Calculated properties

formula  space group  case  functional  result
Zn2Cd2SeTe3  Fmm2  chemically ordered, C2  Stillinger-Weber (force field)  energy relative to the Fmm2 ordering 0.000 meV atom⁻¹
Ca4AsS2Cl  I4/mmm  -  PET-OMAD-S (machine-learned potential)  Voigt–Reuss–Hill shear modulus 33.12 GPa; isotropic Young's modulus in the Voigt–Reuss–Hill (VRH) scheme 81.73 GPa; C11 122.0 GPa; C12 20.25 GPa; C13 19.92 GPa; C33 98.84 GPa